clean Mo(100) surface after uptake of 2.5 F atoms/nm², 0.79 nm² cell; rev-vdW-DF2//r2SCAN+rVV10 (remark: a rebuilt layer, which a real surface needn't reach; r2SCAN+rVV10 missed its lab check on level shifts; r2SCAN+rVV10's magnetism here may be an artefact); work function: 4.63 eV; ΔΦ relative to the unmodified surface: 0.27 eV
bare W(110) slab, full inhibitor layer of benzenethiol (bound by PhSH → C6H5* + S* + ½ H2), 1.48 nm² cell, 2.0 molecules per nm²; r2SCAN+rVV10 (remark: the first product reacted further; this form may be reached only by further steps); work function: 3.99 eV